monoclinic HfO2(-111) hydroxylated to 2.3 bridged and 2.3 terminal OH groups/nm², F atom (bonded to Ta; accepting an H bond from O; one of 3 alike) of intact adsorbed TaF5, 0.76 nm⁻² coverage by HSE06 ΔSCF on r2SCAN+rVV10 geometries (remark: its lab check passed, but had no case like this; partly dissociated, with a bond stretched by over 18%; a bond of the surface opens) -> BE(F 1s) relative to E_vac of the surface prior to adsorption (single-line experimental calibration) 690.10 eV